Computed values

| Formula | Symmetry | Functional | Result |
|---|---|---|---|
| MgAl2SnAs4 | No. 121 | r²SCAN, on the structure from HSEsol, of the electrons alone, at long wavelengths | refractive index in r2SCAN 2.984; birefringence in r2SCAN 0.053 |
| Heusler MgNi2Sn | - | r²SCAN+rVV10 | calculated band gap 0.0 eV |
| Ca2RhIrO6 | No. 12 | r²SCAN | density 6.98 g/cm³; cohesive energy 5.30 eV/atom |
| Na2ZnSiTe4 | No. 121 | r²SCAN+rVV10 | density 4.84 g/cm³; energy above competing phases 29 meV/atom; cohesive energy 2.95 eV/atom |